{"compound": "Sc4PSeS2", "space_group": "P2/m", "system": "under biaxial strain of -1% in the (100) plane", "method": "r2SCAN meta-GGA", "computed electronic band gap [eV]": 0.0}
{"compound": "NbSnSrNaO6", "space_group": "F-43m", "method": "DD-PBE0", "computed electronic band gap [eV]": 5.6}